Simulation summary

| formula | symmetry | system | functional | result |
|---|---|---|---|---|
| WAs | I4_1md | - | PET-OMAD-S (machine-learned potential) | mean atomic volume 16.0 Å3/atom |
| InAl2P2As | P3m1 | (11-20) surface, 8.0 Å film | PBEsol | avg. NN distance rNN 2.395 Å; z_max − z_min of the slab's atomic positions 7.103 Å; shortest nearest-neighbor distance 2.322 Å |
| WMoSe4 | P-6m2 | neutral Se vacancy (next to 3 W), 24-atom cell | rVV10 | average outward relaxation of the first-neighbor shell around the defect -0.087 Å; greatest distance moved by any host atom 0.104 Å |
| IrWO5 | Amm2 | (010) surface, 3.9 Å film | PBEsol | density of states within about 0.2 eV of the Fermi energy 0.256 states/eV per atom |